crystal	case	functional	remark	mean length of the intact back bonds to F before the modification (lifted surface Ge bonded to 1 F of the added atoms) [Å]	mean length of the intact back bonds to F after the modification (lifted surface Ge bonded to 1 F of the added atoms) [Å]
fluorinated rutile GeO<sub>2</sub>(110) surface with 5.6 terminal and 5.6 bridging F atoms per nm², in which 3.7 O atoms per nm² are then each replaced by 2 F	1.07 nm² supercell	r2SCAN+rVV10	a rebuilt layer, which a real surface needn't reach; sensitive to the slab's thickness	1.916	1.697